Computed values

compound & space group & case & method & remark & result \\
\hline
tetragonal germanium dioxide & - & chromium interstitial defect & HSE06 hybrid DFT & a lower state may be missing; this method missed its lab check on levels & emission FWHM at 300 K for hole capture in charge state +2 0.89 eV \\
zincblende GeSi & - & lithium atom occupying a germanium lattice site & HSE06 hybrid DFT & not converged with the cell's size; may be too deep & emission FWHM at 300 K for hole capture in charge state -2 0.19 eV \\
beta-Si3N4 & P63/m & Ba on Si's site & HSE06 hybrid DFT & - & FWHM at 300 K of the luminescence from electron capture by a centre of charge -1 0.74 eV \\
3C-SiC & F-43m & Cd on Si's site & DD-RSH-CAM & - & FWHM at 300 K of the luminescence from electron capture by a centre of charge 0 0.35 eV \\